DFT results

When a surface Zr atom (bonded to 6 O, and to Cl of the adsorbate; 1.0 Å below the adsorbate-free surface's top heavy atom; one of 2 alike) beside intact adsorbed MoO2Cl2 on bare, unpassivated (-111) surface of the monoclinic polymorph of ZrO₂ (coverage 0.75 × 10¹⁴ cm⁻²) is calculated with r2SCAN on r2SCAN+rVV10 geometries (remark: at best metastable, as a reacted form is lower), the initial-state Bader charge of Zr (no core hole) is 2.62 e, the atoms-in-molecules (AIM) charge on Zr with the core vacancy present and its charge counted is 2.65 e and the CLS_max − CLS_min for Zr 3d5/2 over like atoms (initial state) is 0.12 eV.

We ran r²SCAN on a substitutional F impurity at the O site in HfZrO₄ [No. 7] (ferroelectric orthorhombic phase with alternating (001) planes of Hf and Zr, q = -1, at the O site neighboring 2 Zr at 2.03–2.16 Å and 1 Hf at 2.13 Å) and found that its q_Bader(Zr) for one atom 2.2 Å from the defect center (lower of 2 distinct values at this distance) is 2.23 e, its q_Bader(Zr) for one atom 2.2 Å from the defect center (higher of 2 distinct values at this distance) is 2.67 e, its Bader charge of one Hf atom 2.3 Å from the defect center is 2.67 e, its Bader charge of one O atom 2.4 Å from the defect center is -1.36 e, its Bader charge of one O atom 2.5 Å from the defect center is -1.34 e and its Bader charge of one O atom 2.6 Å from the defect center is -1.32 e.

We ran r2SCAN on r2SCAN+rVV10 geometries on a Zr atom (in C7H12NOZr; bonded to O, N and 5 C, and to O of the surface) of the adsorbed product of the step O-Zr(C5H5)(NMe2)2* + H2O → O-Zr(C5H5)(NMe2)(OH)* + HNMe2 (earlier: ZrCp(NMe2)3 binds at O-H and loses NMe2 as HNMe2) on α-cristobalite SiO₂(101) slab with single (Q3) silanols at a coverage of 4.9 nm⁻² (coverage 0.61 × 10¹⁴ cm⁻²) (remark: the product may have lower forms) and found that its initial-state Bader charge of Zr (no core hole) is 2.42 e, its atoms-in-molecules (AIM) charge on Zr with the core vacancy present and its charge counted is 2.35 e and its Bader electrons gained by the adsorbate upon core-hole creation (overestimates the charge transfer) is 0.21.